Simulation summary

- monoclinic HfO₂(-111) hydroxylated to 2.3 bridged and 2.3 terminal OH groups/nm², Hf atom (bonded to 4 I, and to O of the surface) of intact adsorbed HfI4, adsorbate coverage of 0.76 per nm²: r²SCAN ΔSCF on r²SCAN+rVV10 geometries (remark: its lab check passed, but had no case like this; its calibration, in a metal, may not carry over; at best metastable, as a reacted form is lower; a bond of the surface opens; less sure for a transition metal in a compound) Hf 4f7/2 core ionization energy (relative to the vacuum level of the surface with no adsorbate, calibrated using one experimental peak) 22.11 eV
- non-crystalline SiO₂ carrying 4.1 OH per nm² of surface, Hf atom (in C12H14Hf; bonded to 10 C, and to 2 O of the surface) of the adsorbed product of the step O-H* + O-Hf(MeCp)2(OMe)* → (O)2Hf(MeCp)2* + MeOH (earlier: Hf(MeCp)2Me(OMe) binds at O-H and loses Me as CH4), adsorbate coverage of 0.69 per nm²: HSE06 ΔSCF on r²SCAN+rVV10 geometries (remark: its lab check passed, but had no case like this; one small patch, and a learned potential made the glass; the surface is metastable, as it has a lower form; its calibration, in a metal, may not carry over; the product may have lower forms; less sure for a transition metal in a compound) Hf 4f7/2 core ionization energy (relative to the vacuum level of the surface with no adsorbate, calibrated using one experimental peak) 21.87 eV
- β-Si₃N₄ (0001) facet functionalized with OH at 6.0/nm² and NH at 6.0/nm², Hf atom (in C6H18HfN3; bonded to 3 N, and to O of the surface) of the adsorbed product of the step O-H* + Hf(NMe2)4 → O-Hf(NMe2)3* + HNMe2, adsorbate coverage of 0.67 per nm²: HSE06 ΔSCF on r²SCAN+rVV10 geometries (remark: its lab check passed, but had no case like this; the surface is metastable, as it has a lower form; its calibration, in a metal, may not carry over; the product may have lower forms; less sure for a transition metal in a compound) Hf 4f7/2 core ionization energy (relative to the vacuum level of the surface with no adsorbate, calibrated using one experimental peak) 20.79 eV